{"compound": "V9Te2Se6", "space_group": "P1", "method": "MACE-MPA-0 (machine-learned potential)", "polycrystalline shear wave velocity [km/s]": 2.273, "Debye temperature (elastic) [K]": 285.2}
{"compound": "Sc6Au5Ag", "system": "film, in (010) orientation,, thickness ≈ 7 Å, indexed as {110} in the underlying cubic cell", "method": "mBEEF", "theoretical band gap [eV]": 0.00}
{"compound": "Cd2OSe(100) slab", "space_group": "Pnma, #62", "system": "12.0-Å-thick slab", "method": "r2SCAN", "mean nearest-neighbour distance [Å]": 2.263, "geometric slab thickness excluding atomic radii [Å]": 9.299, "closest atom–atom distance [Å]": 2.077}
{"compound": "ZrNbSb", "space_group": "Pnma, #62", "method": "r2SCAN+SOC", "remark": "doubtful: it includes the strain energy of another functional's geometry", "enthalpy of formation [eV per atom]": -0.62}
{"compound": "BaPd6Ge4", "space_group": "P-6m2, #187", "system": "neutral Ge monovacancy (10-fold site), supercell size: 33 atoms, reference: pure elements", "method": "HSE06", "remark": "doubtful: it includes the strain energy of another functional's geometry", "ΔE_f [eV]": 1.13}
{"compound": "Ti3InO", "space_group": "Cmcm, #63", "system": "neutral Ti monovacancy (14-fold site), supercell size: 30 atoms, reference: pure elements", "method": "r2SCAN", "ΔE_f [eV]": 1.78}
{"compound": "Ti3FeRh2(110) slab", "space_group": "P4/mmm, #123", "system": "6.2-Å-thick slab", "method": "PBEsol", "work function Φ [eV]": 4.45}
{"compound": "Ni3AuIn2", "space_group": "P-6m2, #187", "system": "neutral antisite In on the Ni sublattice, 36-atom supercell", "method": "r2SCAN", "DOS near E_F (about ±0.4 eV) [states/eV per atom]": 0.547}
{"compound": "ordered In0.75Al0.25As0.5Sb0.5(11-20) slab", "space_group": "P3m1, #156", "system": "6.6-Å-thick slab", "method": "r2SCAN", "mean nearest-neighbour distance [Å]": 2.631, "geometric slab thickness excluding atomic radii [Å]": 5.216, "closest atom–atom distance [Å]": 2.409}
{"compound": "TiCrAlC", "space_group": "P-6m2", "system": "neutral Al-on-Cr antisite, 32-atom cell", "method": "rMS-RPBEl", "DOS near E_F (about ±0.4 eV) [states/eV per atom]": 0.439, "spin polarization ratio near the Fermi energy [%]": 5.94, "M_tot per cell [μ_B]": 7.718, "largest single-site spin moment (m_max) [μ_B]": 1.566}
{"compound": "Pd3Au4Cu(010) slab", "space_group": "C2/m, #12", "system": "4.0-Å-thick slab", "method": "PBEsol", "specific surface energy [J/m2]": 1.58}
{"compound": "Y3Zn2Si4", "space_group": "C2/m, #12", "method": "vdW-DF2", "DOS near E_F (about ±0.2 eV) [states/eV per atom]": 0.324}
{"compound": "Cd2SeTe", "space_group": "Pmn21", "system": "(100) surface, 8.9 Å film", "method": "PBEsol", "E_vac − E_CBM [eV]": 4.09}
{"compound": "Mg2Ir5B2As", "space_group": "P4/mbm, #127", "method": "HSE06", "DOS near E_F (about ±0.4 eV) [states/eV per atom]": 0.192}
{"compound": "rutile germanium(IV) oxide", "system": "Ge-site Nb, site fraction 1/16", "method": "r2SCAN+rVV10", "remark": "doubtful: it includes the strain energy of another functional's geometry", "substitution energy [eV]": -1.96}
{"compound": "molybdenum hemicarbide (Mo2C)", "space_group": "R-3m, #166", "system": "(11-20) surface, 10.4-Å-thick slab", "method": "BEEF-vdW", "DOS near E_F (about ±0.2 eV) [states/eV per atom]": 0.893}
{"compound": "MgHg2S3", "space_group": "Cmc2_1, #36", "method": "TPSS", "enthalpy of formation [eV per atom]": -0.56}
{"compound": "ordered Sn0.375Ge0.375Si0.25", "space_group": "Pm, #6", "system": "Sn-site P (next to 2 Ge, 1 Si and 1 Sn), site fraction 1/12", "method": "LDA", "DOS near E_F (about ±0.4 eV) [states/eV per atom]": 0.156}
{"compound": "YBr3", "space_group": "R-3", "system": "sheet, 4 layers", "method": "r2SCAN+D3(BJ)", "energy of cleavage [J/m2]": 0.17}
{"compound": "ScPd5Si", "space_group": "P4/mmm, #123", "system": "neutral Pd monovacancy (12-fold site), supercell size: 28 atoms, reference: pure elements", "method": "HSE06", "remark": "doubtful: it includes the strain energy of another functional's geometry", "ΔE_f [eV]": 2.29}
{"compound": "MgPd2As", "system": "film, in (001) orientation,, slab thickness of about 8 Å, indexed in the ordered cell, Mg atoms nearest the surface replaced with Cd", "method": "HSE12s", "theoretical band gap [eV]": 0.00}
{"compound": "ordered NbAs0.125P0.875", "space_group": "Amm2, #38", "system": "neutral Nb self-interstitial, supercell size: 32 atoms, reference: pure elements", "method": "HSE06", "remark": "doubtful: it includes the strain energy of another functional's geometry", "ΔE_f [eV]": 5.76}
{"compound": "zirconium orthogermanate (ZrGeO4)", "space_group": "I4_1/a, #88", "method": "r2SCAN", "enthalpy of formation [eV per atom]": -2.80}
{"compound": "ZrSnPt2S8", "space_group": "P-3m1, #164", "system": "neutral S monovacancy (site 4 of 4), 36-atom supercell", "method": "r2SCAN+D3(BJ)", "average outward movement of the atoms coordinating the defect site [Å]": -0.013, "maximum host-atom displacement [Å]": 0.069}